* GeSi₇Ti₄ (space group #5), -3.6% axial strain in the [010] direction: DFT (PBE) DOS near E_F (about ±0.4 eV) 0.351 states/eV per atom
* NbSSe₇W₃ (space group #156): DFT (PBE) (remark: doubtful) DOS near E_F (about ±0.4 eV) 0.211 states/eV per atom